First-principles data

## orthorhombic Ga3AlAs2Sb2 (No. 25), constrained to the Ga3AlP2Sb2 lattice
GW (G₀W₀@HSE06) results
calculated minimum vertical band gap: 1.246 eV

## tetragonal LaPt5Al2 intermetallic (No. 139)
DFT-HSE06 results
electronic density of states near the Fermi level (within about 0.2 eV): 0.229 states/eV per atom
Hill shear modulus: 49.54 GPa
polycrystalline Young's modulus (Hill): 135.3 GPa
stiffness matrix element C11: 237.6 GPa
stiffness matrix element C12: 137.4 GPa
stiffness matrix element C13: 133.4 GPa

## Cs5RbAu2Br4 (C2)
DFT-HSE06 results
remark: doubtful: it includes the strain energy of another functional's geometry
Rb3AuBr2–Cs3AuBr2 mixing energy (Immm endmembers as reference): 2.022 meV atom⁻¹

## bismuthinite (bismuth(III) sulfide) (No. 62), +3.6% [010]/[100] shear strain
PET-OMat-S+D3(BJ) (machine-learned potential) results
wavenumber of the lowest-lying optical phonon at the Brillouin zone centre (negative if imaginary): 22.29 cm-1

## VMoC (P31m)
DFT-r2SCAN results
phonon resistivity ρph perpendicular to c at room temperature: 43.02 μΩ-cm
phonon contribution to the c-axis resistivity at room temperature: 36.04 μΩ-cm
λ: 0.631
electronic mean free path ℓ at room temperature: 3.166 nm

## monoclinic strontium gallium oxide SrGa4O7 (No. 15), +1.6% strain along the [001] axis, no transverse cell relaxation
DFT-HSE06 results
wavenumber of the lowest-lying optical phonon at the Brillouin zone centre (negative if imaginary): 77.52 cm-1

## orthorhombic cesium silver chloride Cs2AgCl (No. 63)
DFT-PBEsol results
bulk modulus B: 10 GPa

## tetragonal manganese zinc selenide MnZn3Se4 (No. 111)
DFT-PBEsol results
Hill shear modulus: 23.45 GPa
polycrystalline Young's modulus (Hill): 62.50 GPa
stiffness matrix element C11: 82.35 GPa
stiffness matrix element C12: 52.52 GPa
stiffness matrix element C13: 52.27 GPa
stiffness matrix element C33: 81.49 GPa

## rhombohedral NaAsSe2 (No. 166)
PET-OMat-S (machine-learned potential) results
bulk modulus B: 40 GPa

## W4GaGeC2 (P-6m2)
rSCAN results
remark: doubtful: it includes the strain energy of another functional's geometry
formation enthalpy: 0.09 eV/atom

## monoclinic La2Y2PSbBi2 (No. 10), biaxial ε∥ = +2.4%, (100) plane
DFT-r2SCAN results
mean atomic volume: 32.3 Å³/atom

## hexagonal Li5Pd intermetallic (No. 189)
DFT (LDA) results
electronic density of states near the Fermi level (within about 0.2 eV): 0.345 states/eV per atom

## TiCu2Al (P4mm)
DFT-PBEsol results
formation enthalpy: -0.21 eV/atom

## monoclinic barium strontium magnesium antimonide BaSr3Mg2Sb4 (No. 8)
DFT (LDA) results
mean atomic volume: 33.3 Å³/atom

## orthorhombic mercury selenide (HgSe) (No. 36)
DFT (LDA) results
Γ-point frequency of the computational cell's topmost phonon branch: 185.0 cm-1

## cubic MgYPdCu intermetallic (No. 216)
DFT-PBEsol results
remark: without LO-TO splitting
highest-frequency Γ mode without LO–TO splitting: 236 cm-1